Simulation summary

Formula, System, Method, Remark, Result
gas-phase PF3 elimination from Ni(PF3)2⁻ yielding Ni(PF3)⁻, -, ωB97M-V//ωB97X-D3(BJ), not checked against measurements; the double hybrid and the other functionals disagree, energy of dissociation at 0 K 1.71 eV
amorphous phase of In-Ga-Zn-O with 2:3:1 cation stoichiometry, "Ga atom (neighbours O at 1.87, 1.88, 1.96 and 2.12 Å; nearest metal Ga at 2.86 Å; 1.92 Å from the defect) with the most spin in its sphere at an O vacancy (charge +1; the missing O was bonded to 1 In and 2 Ga; nearest metals Ga at 1.9 Å, In at 2.6 Å, Ga at 2.8 Å, In at 3.2 Å and Ga at 3.5 Å)", DFT (r2SCAN), a learned potential made the glass; it may ionize in a larger cell; this form is never the stable one in HSE06, local s spin magnetization inside the PAW sphere 0.098 electrons; p contribution to the atom's net spin in its projector augmented-wave (PAW) sphere 0.072 electrons; d component of the site-projected spin magnetisation (PAW sphere) 0.002 electrons